Q: What does r²SCAN give for orthorhombic Ba$_{2}$Au$_{5}$In$_{3}$ [Ibam, #72]?
A: The plasma frequency is 3.49 eV, the v$_{F}$,rms is 5.47 ×10⁵ m/s, the resistivity–mean free path product (ρλ) is 23.8 ×10⁻¹⁶ Ω m², the plasma frequency along the direction where it is lowest is 3.22 eV, the maximum Drude plasma frequency is 3.66 eV and the ρλ along the most favorable axis is 20.8 ×10⁻¹⁶ Ω m².

Q: What does r²SCAN give for tetragonal Zr$_{3}$NbZn$_{2}$ [P4/mmm, #123]?
A: The plasma frequency is 4.30 eV, the v$_{F}$,rms is 3.93 ×10⁵ m/s, the resistivity–mean free path product (ρλ) is 11.0 ×10⁻¹⁶ Ω m², the plasma frequency along the direction where it is lowest is 2.71 eV, the maximum Drude plasma frequency is 4.91 eV and the ρλ along the most favorable axis is 8.57 ×10⁻¹⁶ Ω m².

Task: estimate the r²SCAN result for orthorhombic CaLaMg$_{4}$Ir$_{2}$ [Amm2, #38].
Answer: plasma frequency 3.39 eV, v$_{F}$,rms 4.55 ×10⁵ m/s, resistivity–mean free path product (ρλ) 20.9 ×10⁻¹⁶ Ω m², plasma frequency along the direction where it is lowest 2.60 eV, maximum Drude plasma frequency 3.72 eV and ρλ along the most favorable axis 16.5 ×10⁻¹⁶ Ω m²

Task: estimate the r²SCAN result for W2CoIr5 [Amm2].
Answer: plasma frequency 2.60 eV, v$_{F}$,rms 2.35 ×10⁵ m/s, resistivity–mean free path product (ρλ) 19.8 ×10⁻¹⁶ Ω m², plasma frequency along the direction where it is lowest 2.28 eV, maximum Drude plasma frequency 2.87 eV and ρλ along the most favorable axis 15.4 ×10⁻¹⁶ Ω m²

Q: What does r²SCAN give for tetragonal Co$_{8}$Au [I4/mmm, #139]?
A: The plasma frequency is 6.38 eV, the v$_{F}$,rms is 5.36 ×10⁵ m/s, the resistivity–mean free path product (ρλ) is 8.58 ×10⁻¹⁶ Ω m², the plasma frequency along the direction where it is lowest is 6.12 eV, the maximum Drude plasma frequency is 6.51 eV and the ρλ along the most favorable axis is 7.32 ×10⁻¹⁶ Ω m².

Q: What does r²SCAN give for orthorhombic Ti$_{4}$TaPd$_{3}$ [Pmmm, #47]?
A: The plasma frequency is 3.33 eV, the v$_{F}$,rms is 2.76 ×10⁵ m/s, the resistivity–mean free path product (ρλ) is 13.8 ×10⁻¹⁶ Ω m², the plasma frequency along the direction where it is lowest is 2.22 eV, the maximum Drude plasma frequency is 4.08 eV and the ρλ along the most favorable axis is 9.61 ×10⁻¹⁶ Ω m².

Q: What does r²SCAN give for orthorhombic ErPtSi [Pnma, #62]?
A: The plasma frequency is 4.22 eV, the v$_{F}$,rms is 5.66 ×10⁵ m/s, the resistivity–mean free path product (ρλ) is 16.5 ×10⁻¹⁶ Ω m², the plasma frequency along the direction where it is lowest is 3.49 eV, the maximum Drude plasma frequency is 5.19 eV and the ρλ along the most favorable axis is 10.5 ×10⁻¹⁶ Ω m².

Q: What does r²SCAN give for monoclinic La$_{3}$Au$_{8}$Sn$_{3}$ [C2/m, #12]?
A: The plasma frequency is 3.26 eV, the v$_{F}$,rms is 4.97 ×10⁵ m/s, the resistivity–mean free path product (ρλ) is 24.5 ×10⁻¹⁶ Ω m², the plasma frequency along the direction where it is lowest is 2.92 eV, the maximum Drude plasma frequency is 3.58 eV and the ρλ along the most favorable axis is 20.3 ×10⁻¹⁶ Ω m².

Q: What does r²SCAN give for cubic Ta$_{3}$RhAl$_{2}$C [Fd$\bar{3}$m, #227]?
A: The plasma frequency is 2.62 eV, the v$_{F}$,rms is 3.45 ×10⁵ m/s and the resistivity–mean free path product (ρλ) is 27.2 ×10⁻¹⁶ Ω m².

Q: What does r²SCAN give for monoclinic Ba$_{2}$GaAl$_{2}$ [C2/m, #12]?
A: The plasma frequency is 2.03 eV, the v$_{F}$,rms is 2.94 ×10⁵ m/s, the resistivity–mean free path product (ρλ) is 37.2 ×10⁻¹⁶ Ω m², the plasma frequency along the direction where it is lowest is 1.13 eV, the maximum Drude plasma frequency is 2.74 eV and the ρλ along the most favorable axis is 21.8 ×10⁻¹⁶ Ω m².

Task: estimate the r²SCAN result for tetragonal LaNiAgGe$_{2}$ [I$\bar{4}$m2, #119].
Answer: plasma frequency 4.90 eV, v$_{F}$,rms 6.41 ×10⁵ m/s, resistivity–mean free path product (ρλ) 13.5 ×10⁻¹⁶ Ω m², plasma frequency along the direction where it is lowest 4.27 eV, maximum Drude plasma frequency 5.97 eV and ρλ along the most favorable axis 9.60 ×10⁻¹⁶ Ω m²

Task: estimate the r²SCAN result for triclinic Mg$_{2}$In$_{3}$Ga$_{2}$ [P$\bar{1}$, #2].
Answer: plasma frequency 5.88 eV, v$_{F}$,rms 9.75 ×10⁵ m/s, resistivity–mean free path product (ρλ) 14.9 ×10⁻¹⁶ Ω m², plasma frequency along the direction where it is lowest 4.73 eV, maximum Drude plasma frequency 6.43 eV and ρλ along the most favorable axis 13.1 ×10⁻¹⁶ Ω m²

Q: What does r²SCAN give for Ba2Au6ZnGa [R-3m]?
A: The plasma frequency is 3.90 eV, the v$_{F}$,rms is 6.24 ×10⁵ m/s, the resistivity–mean free path product (ρλ) is 21.4 ×10⁻¹⁶ Ω m², the plasma frequency along the direction where it is lowest is 3.33 eV, the maximum Drude plasma frequency is 4.15 eV and the ρλ along the most favorable axis is 19.0 ×10⁻¹⁶ Ω m².

Task: estimate the r²SCAN result for tetragonal Sc$_{4}$HfNi$_{5}$ [P4/mmm, #123].
Answer: plasma frequency 5.43 eV, v$_{F}$,rms 5.11 ×10⁵ m/s, resistivity–mean free path product (ρλ) 8.84 ×10⁻¹⁶ Ω m², plasma frequency along the direction where it is lowest 5.05 eV, maximum Drude plasma frequency 5.60 eV and ρλ along the most favorable axis 8.10 ×10⁻¹⁶ Ω m²

Task: estimate the r²SCAN result for hexagonal Sc$_{4}$AlN$_{2}$S [P$\bar{6}$m2, #187].
Answer: plasma frequency 3.42 eV, v$_{F}$,rms 4.17 ×10⁵ m/s, resistivity–mean free path product (ρλ) 17.9 ×10⁻¹⁶ Ω m², plasma frequency along the direction where it is lowest 1.05 eV, maximum Drude plasma frequency 4.12 eV and ρλ along the most favorable axis 12.3 ×10⁻¹⁶ Ω m²

Task: estimate the r²SCAN+rVV10 result for rhombohedral SrYBi$_{2}$ [R$\bar{3}$m, #166].
Answer: plasma frequency 3.16 eV, v$_{F}$,rms 4.75 ×10⁵ m/s, resistivity–mean free path product (ρλ) 25.4 ×10⁻¹⁶ Ω m², plasma frequency along the direction where it is lowest 2.46 eV, maximum Drude plasma frequency 3.46 eV and ρλ along the most favorable axis 21.0 ×10⁻¹⁶ Ω m²